DFT results

CSi3 (C2/m, No. 12) / r²SCAN / atomic volume 15 Å^3/atom
ZnMgO2, (010) thin film, thickness ≈ 11 Å, indexed as {10-10} in the underlying hexagonal cell, Sn substituted for the outermost Mg / optB88-vdW / IP 5.7 eV
Bi2In2Ni3 (C2/m, No. 12) / GGA-PBE / density of states N(E) averaged over approximately EF ± 0.2 eV 0.542 states/eV per atom
GeSi2 (Cm, No. 8), neutral vacant silicon site (site 3 of 8), 24-atom simulation cell, Si-rich chemical potentials / PET-OMAD-S (machine-learned potential) / E_f 2.5 eV